Simulation summary

- WCl6 on α-cristobalite SiO2(101) with 2.4 trimethylsiloxy and 2.4 OH groups per nm², molecular adsorption, coverage 0.61 nm⁻²: RPBE-D3//r2SCAN+rVV10 (remark: not checked against measurements; one of several forms of this termination) adsorption energy, defined as E(adsorbate/surface) − E(surface) − E(free adsorbate) -0.52 eV